- Nb2 O5 in Pnma: r2SCAN energy above competing phases 37 meV/atom
- Al4 Au2 Co1 Os2 in I4/mmm: r2SCAN formation energy -0.45 eV per atom
- In3 N4 Zr6 in P-6m2: r2SCAN density 7.37 g/cm³, energy above competing phases 47 meV/atom, cohesive energy 5.98 eV/atom, states at Fermi level 0.52 per eV per atom
- Zn6Ti13O32 in P2/m: HSE06 calculated least direct gap 3.37 eV, density 4.62 g/cm³
- Ge1 Ni3 Si5 in Cmce: r2SCAN formation energy -0.28 eV per atom
- SnGe2As4 in I-4, neutral Ge vacancy, Ge-rich: r2SCAN+rVV10 formation energy 0.83 eV
- H1 Li14 Mn1 O8 in Cm: r2SCAN formation energy -1.77 eV per atom
- C4 O1 Zr5 in R-3m: r2SCAN volume 12.9 Å³ per atom
- Sc4SiTe3 in P2/c, (121) surface: r2SCAN work function 3.50 eV
- As2 Ga1 K3 in Ibam: HSE06+D3 calculated least direct gap 1.50 eV, calculated band gap with spin-orbit coupling 1.48 eV, density 3.21 g/cm³, energy above competing phases 6 meV/atom
- ThCr2Si2-type SrRh2As2: r2SCAN formation energy -0.89 eV per atom
- Ga1 Rb1 Se3 in P2_1/c: HSE06 calculated least direct gap 2.63 eV
- Hf3TaMn3Fe5 in P3m1: r2SCAN magnetic moment 1.20 μB per atom
- C3 O2 W4 in R-3m, (01-15) face: r2SCAN surface energy 3.37 J/m²
- ilmenite-type NiMnO3: r2SCAN+U magnetic moment 0.20 μB per atom; vs expt.: saturation moment per atom 0.14 μB (ilmenite, approximate, per formula unit)
- Bi4 S9 Y2 in C2/m: HSE06+D3 calculated least direct gap 2.32 eV, calculated band gap with spin-orbit coupling 1.53 eV, density 5.85 g/cm³, energy above competing phases 74 meV/atom
- Hf1 O8 Ta2 Zn1 in C2/c: HSE06, of the electrons alone, at long wavelengths birefringence 0.096, refractive index 2.084
- beta-Y2Si2O7 in C2/m: HSE06 with spin-orbit coupling where it matters, over all directions electron effective mass 0.55 electron masses
- Mn4 Ni1 Sn4 in P4/mcc: r2SCAN formation energy 0.02 eV per atom
- Ba1 Bi4 O15 Ti4 in Cmc2_1: r2SCAN volume 13.1 Å³ per atom
- Al1 B3 O6 in C2/m: HSE06 calculated band gap 7.21 eV
- Ba2 Nd1 O6 Sb1 in R-3, (11-20) face: r2SCAN surface energy 1.14 J/m²
- Cs1 Cu1 S1 Se2 Zr1 in Cmcm: r2SCAN density 5.12 g/cm³, cohesive energy 4.44 eV/atom
- Au2 Mo4 S9 in P2_1: HSE06+D3 calculated band gap 1.04 eV